Calculations on D019 WIr3 with r2SCAN (remark: without LO-TO splitting) yield a maximum zone-center phonon frequency (no LO-TO splitting) of 198 1/cm.

Calculations on Co8RhS8 (#225) with r2SCAN (remark: without LO-TO splitting) yield a maximum zone-center phonon frequency (no LO-TO splitting) of 451 1/cm.